First-principles data

r²SCAN gives Lu2O2S in Pnma a density of 8.95 g/cm³, an energy above competing phases of 105 meV/atom and a cohesive energy of 6.81 eV/atom. In the lab, Lu2O2S (hexagonal, P-3m1) shows a density of 9.02 g/cm³.
QSGW gives beta-B2O3 in Cmc21 a least direct gap by QSGW of 13.75 eV.